DFT results

non-crystalline InGaZnO4, O atom (neighbours Ga at 1.90 Å (which has 4 O), In at 2.12 Å (5 O), In at 2.30 Å (5 O), In at 2.59 Å (6 O); 3.93 Å from the defect) at an O vacancy (charge +2; the missing O was bonded to 1 In, 1 Ga and 1 Zn; nearest metals In at 2.2 Å, Ga at 2.4 Å, Zn at 2.7 Å, Zn at 2.8 Å and In at 3.2 Å), smeared by 1 eV, energy axis anchored to the peak position measured for ZnO by r²SCAN with a full core hole (remark: such values missed their lab check; a learned potential made the glass) -> O K-edge absorption threshold (taken at a cross-section of 0.25 Mb) 531.96 eV, spectral centroid E_c of the oxygen K-edge absorption in the range 528 to 548 eV 538.04 eV, energy of the 1st of 2 peaks in the oxygen K-edge X-ray absorption spectrum 533.4 eV, O K-edge absorption peak energy (2nd of 2 peaks) 535.9 eV